Computed values

Zr<sub>4</sub>Cr<sub>3</sub>N<sub>7</sub> (C2/m, No. 12) by MACE-MPA-0 (machine-learned potential) -> shear modulus (Hill average) 106.0 GPa, Young's modulus (Hill average) 273.8 GPa, Poisson's ratio (Hill average) 0.291, longitudinal speed of sound in a polycrystal 7.254 km/s, transverse speed of sound in a polycrystal 3.936 km/s, elastic Debye temperature 592.8 K